Q: What does WC give for Cd3STe2 in Imm2 (-1% biaxial strain in the (001) plane)?
A: The mean electron mass is 0.07 m_e.

Q: What does vdW-DF2 give for CdCrF6Tl in No. 149?
A: The mean electron mass is 1.68 m_e.